| Compound | Case | Functional | Remark | Core-level Ti 2p3/2 binding-energy shift (relative to the substrate's own line) [eV] |
|---|---|---|---|---|
| bare anatase TiO2(101) | surface Ti atom (bonded to 5 O, and to Cl of the adsorbate; 0.8 Å below the adsorbate-free surface's top heavy atom; one of 3 alike) beside intact adsorbed ZrCl4, coverage 0.86 per nm² | PBEsol ΔSCF on r²SCAN+rVV10 geometries | its lab check passed, but had no case like this; less sure, as electrons probably drifted into a level that the hole pulls down; less sure for a transition metal in a compound | -0.03 |